Simulation summary

| crystal | method | remark | 0 K thermochemical threshold energy [eV] |
|---|---|---|---|
| gas-phase dissociative ionization e⁻ + ScMe → Sc + CH3⁺ + 2 e⁻ | PBE0-D3(BJ)//ωB97X-D3(BJ) | not checked against measurements | 12.34 |